Calculated properties

C$_{2}$NbTa [No. 187] (+3% strain along the [11$\bar{2}$0] axis, no transverse cell relaxation) was studied in DFT-LDA, where its density of states within about 0.2 eV of the Fermi level equals 0.466 states/eV per atom and its mean Fermi velocity equals 5.825 10⁵ m/s.
Within DFT (PBE), Co$_{4}$RuSi$_{10}$ [No. 12] (at 8 GPa) is found to have a longest distance from Si to its first shell of neighbours of 2.844 Å and a change in volume of -4.204 %.
Within rigid-ion Morse (force field), O$_{6}$Sr$_{2}$TiZr [No. 38] (remark: doubtful) is found to have an elastic constant C44 of 90.31 GPa, a Poisson's ratio (Hill average) of 0.257, a longitudinal speed of sound in a polycrystal of 7.784 km/s, a transverse speed of sound in a polycrystal of 4.454 km/s and an elastic Debye temperature of 621.6 K.
Within DFT (PBEsol), AlCoFeNi [No. 99] (+3% shear deformation between [100] and [001]) is found to have a net moment of 1.1 μB/atom.